## Hf4Zr2N [C2/m]
r2SCAN results
volume: 20.0 Å³ per atom

## RhNbO4 [Imma]
HSE06 results
calculated least direct gap: 1.91 eV

## Cs2CuVS4 [Fddd], compare: mixture
LDA against the same mixture results
energy in LDA above the mixture of its competing phases: -24 meV per atom

## Rb3SbSe3 [P2_13]
HSEsol results
calculated band gap: 3.11 eV